compound; space group; system; functional; remark; result
Re_3 cluster on graphene; -; lowest form found, unreacted with the surface; PBEsol; the same calculation in r2SCAN+rVV10 missed its lab check; "binding energy per atom against isolated adatoms (positive if bound) 3.26 eV; energy to detach one atom as an isolated adatom 4.60 eV"
ordered Hf₀.₅Zr₀.₅O₂; Pc; C_O-Sc_Hf, polar orthorhombic phase, Hf and Zr in alternate (001) planes, charge 0, spin 1/2, on the O site with 2 Hf and 1 Zr at a mean 2.11 Å, about C1 symmetry, nucleus: O with 2 Zr at 2.12 to 2.25 Å, 1 Sc at 2.14 Å and 1 Hf at 2.21 Å, 2.75 Å from the atom with the most spin; r2SCAN on HSE06 geometries; this charge is never the stable one; "quadrupole coupling eQVzz/h of ¹⁷O -1.15 MHz; net spin on the atom (in its Voronoi cell) 0.034 electrons"